[HSE06] N DB with two Si back bonds near the Si4O5N2/(001) Si interface, 4.6 Å into the amorphous Si4O5N2 from interface 2, total charge 0, reaction: N-H + H′2 → N-H′ + HH′ (remark: one path at one site in one model; not checked against measurements): reverse reaction barrier = 3.13 eV
[r²SCAN+rVV10] Ti-doped orthorhombic Pbcn HfO2 with 6.25% of cation sites doped, zero stress, one Hf30Ti2O64 special quasirandom structure (SQS): effective coordination number of Ti = 5.6, mean bond length around Ti = 1.969 Å, effective coordination number of Hf = 5.8, mean bond length around Hf = 2.079 Å, effective coordination number of O = 2.9, mean bond length around O = 2.071 Å